Computed values

Formula  Space group  Functional  Remark  Bulk over shear modulus  Longitudinal sound speed [km/s]  Transverse sound speed [km/s]  Mean sound speed [km/s]  Debye temperature [K]  Minimum lattice thermal conductivity [W/(m K)]
La2MgIn9  P4/mmm  r²SCAN  metallic, and in good metals electrons carry most of the heat  2.17  3.43  1.83  2.05  205  0.45
Nb2Si  P-62m  r²SCAN  metallic, and in good metals electrons carry most of the heat  2.81  6.31  3.10  3.48  407  1.1